{"formula": "Fm-3m KF(100) on Pnma CaTiO3(010)", "xc": "r2SCAN+rVV10", "work of separation per unit area [J m⁻²]": 1.62, "shortest distance across the interface [angstrom]": 2.11, "dipole potential step across the interface [eV]": -2.68}
{"formula": "Bi3Se4(0001) grown on rhombohedral Al2O3(0001)", "xc": "r2SCAN+rVV10", "remark": "this method failed a lab check: work of separation", "work of separation per unit area [J m⁻²]": 0.481}
{"formula": "P42/mnm RuO2(110) on Fm-3m CaO(100), fit 2", "xc": "r2SCAN+rVV10", "remark": "this method failed a lab check: work of separation", "work of separation per unit area [J m⁻²]": 0.675}
{"formula": "Ti2N(101) (anti-rutile structure) with a V(110) overlayer", "xc": "r2SCAN+rVV10", "interface separation energy [J m⁻²]": 3.99, "W_ad (capped at 2γ_metal) [J m⁻²]": 3.99, "contact angle [degrees]": 68.7, "interfacial distance [angstrom]": 1.70}
{"formula": "Pb2O3(100) grown on PbZrO3(100), lattice match 3", "xc": "r2SCAN+rVV10", "work of separation per unit area [J m⁻²]": 0.658, "shortest distance across the interface [angstrom]": 2.13, "dipole potential step across the interface [eV]": -0.306}
{"formula": "PbSe(100) grown on In4Te3(010)", "xc": "r2SCAN+rVV10", "work of separation per unit area [J m⁻²]": 0.281, "shortest distance across the interface [angstrom]": 3.24, "dipole potential step across the interface [eV]": -0.356}
{"formula": "Cu2O(111) grown on Ba3As2O8(0001)", "xc": "r2SCAN+rVV10", "work of separation per unit area [J m⁻²]": 0.850, "shortest distance across the interface [angstrom]": 1.96, "dipole potential step across the interface [eV]": 3.06}
{"formula": "InGaAs2(100) [zincblende (110)] grown on InN(11-20)", "xc": "r2SCAN+rVV10", "work of separation per unit area [J m⁻²]": 1.02, "shortest distance across the interface [angstrom]": 1.98, "dipole potential step across the interface [eV]": 0.136}
{"formula": "rhombohedral Al2O3(0001) grown on SrF2(111)", "xc": "r2SCAN+rVV10", "work of separation per unit area [J m⁻²]": 1.06, "shortest distance across the interface [angstrom]": 1.80, "dipole potential step across the interface [eV]": 0.305}
{"formula": "BaZrO3(100) grown on PbZrO3(001)", "xc": "r2SCAN+rVV10", "work of separation per unit area [J m⁻²]": 2.69, "shortest distance across the interface [angstrom]": 2.10, "dipole potential step across the interface [eV]": -1.69}
{"formula": "cubic ZnS(110) grown on AgAlS2(101), lattice match 2", "xc": "r2SCAN+rVV10", "work of separation per unit area [J m⁻²]": 0.825, "shortest distance across the interface [angstrom]": 2.28, "dipole potential step across the interface [eV]": -0.0675}
{"formula": "Ta3B2(100) grown on SnO2(110)", "xc": "r2SCAN+rVV10", "remark": "this method failed a lab check: work of separation", "work of separation per unit area [J m⁻²]": 3.17}
{"formula": "KLaO2(0001) grown on RbYS2(10-14)", "xc": "r2SCAN+rVV10", "work of separation per unit area [J m⁻²]": 0.285, "shortest distance across the interface [angstrom]": 2.77, "dipole potential step across the interface [eV]": -1.21}
{"formula": "Li3Sb(100) grown on MgCN2(01-12)", "xc": "r2SCAN+rVV10", "work of separation per unit area [J m⁻²]": 0.656, "shortest distance across the interface [angstrom]": 2.01, "dipole potential step across the interface [eV]": -0.115}
{"formula": "Fm-3m KCl(110) on Pnma MgB4(101), fit 2", "xc": "r2SCAN+rVV10", "work of separation per unit area [J m⁻²]": 0.683, "shortest distance across the interface [angstrom]": 2.38, "dipole potential step across the interface [eV]": -0.506}
{"formula": "hexagonal BN(0001) grown on BeS(111)A, lattice match 2", "xc": "r2SCAN+rVV10", "work of separation per unit area [J m⁻²]": 0.353, "shortest distance across the interface [angstrom]": 3.37, "dipole potential step across the interface [eV]": -0.187}
{"formula": "ErMg(110) grown on CoSi2(110)", "xc": "r2SCAN+rVV10", "work of separation per unit area [J m⁻²]": 3.89, "shortest distance across the interface [angstrom]": 2.66, "contact potential V_c [eV]": -1.21}
{"formula": "ZnF2(110) grown on hexagonal CdS(10-10)", "xc": "r2SCAN+rVV10", "work of separation per unit area [J m⁻²]": 0.871, "shortest distance across the interface [angstrom]": 2.25, "dipole potential step across the interface [eV]": 0.982}
{"formula": "La2BiO2(101) grown on CaAl4O7(110)", "xc": "r2SCAN+rVV10", "remark": "this method failed a lab check: work of separation", "work of separation per unit area [J m⁻²]": 1.43}
{"formula": "TaIr3(100) grown on tetragonal ZrO2(001)", "xc": "r2SCAN+rVV10", "remark": "this method failed a lab check: work of separation", "work of separation per unit area [J m⁻²]": 2.88}
{"formula": "I41/amd GdVO4(110) on Fm-3m PbSe(100)", "xc": "r2SCAN+rVV10", "work of separation per unit area [J m⁻²]": 0.355, "shortest distance across the interface [angstrom]": 2.59, "dipole potential step across the interface [eV]": 0.223}
{"formula": "LiTaO3(10−10) (lithium niobate structure) with a TiN(001) overlayer", "xc": "r2SCAN+rVV10", "remark": "this method failed a lab check: a work of adhesion's change between two substrates", "interface separation energy [J m⁻²]": 1.16, "W_ad (capped at 2γ_metal) [J m⁻²]": 1.16, "contact angle [degrees]": 110}
{"formula": "ZrSiO4(100) grown on PbTi3O7(001)", "xc": "r2SCAN+rVV10", "work of separation per unit area [J m⁻²]": 0.684, "shortest distance across the interface [angstrom]": 2.06, "dipole potential step across the interface [eV]": 1.68}
{"formula": "ZrO2(100) (polar orthorhombic hafnia structure) with a Ni(001) overlayer", "xc": "r2SCAN+rVV10", "remark": "this method failed a lab check: a work of adhesion's change between two substrates", "interface separation energy [J m⁻²]": 1.82, "W_ad (capped at 2γ_metal) [J m⁻²]": 1.82, "contact angle [degrees]": 112, "experimental value": "Ni on ZrO2: work of adhesion = 0.9 J/m² (liquid metal)"}